Compound & Space group & Method & K0 [GPa] \\
\hline
Al3In2Sc2N7 & R3m & PET-OMat-S (machine-learned potential) & 197 \\
Li2InGaSe4 & I-4 & MACE-MPA-0 (machine-learned potential) & 31 \\
Bi2Sc6SbS3 & C2/m & PET-MAD-S 1.6 (machine-learned potential) & 76 \\
Zn4AuPtLa2 & Amm2 & SevenNet-l3i5 (machine-learned potential) & 76 \\
YSc4N5 & Immm & GGA-PBEsol & 201 \\
AuNbB & P-62m & MACE-MPA-0 (machine-learned potential) & 243 \\
W2Sn2S3Se5 & Pm & r2SCAN+rVV10 & 38 \\
Ge3S2Te & P-3m1 & GGA-PBEsol & 66 \\
P2S3 & P-1 & r2SCAN+D3(BJ) & 19 \\
CuBaF4 & P4/mbm & PBE0 & 58 \\
Ni2PdRuSi8 & P4/mmm & HSE & 168 \\
YGaO3 & R32 & PET-MAD-S 1.6 (machine-learned potential) & 173 \\
Al2CaS4 & I422 & GGA-PBEsol & 44 \\
Ta8SiC3 & P-3m1 & GGA-PBEsol & 236 \\
Sc2CdS4 & P-42m & GGA-PBEsol & 29 \\
Rh3MgB & P6_3/mmc & GGA-PBEsol & 187 \\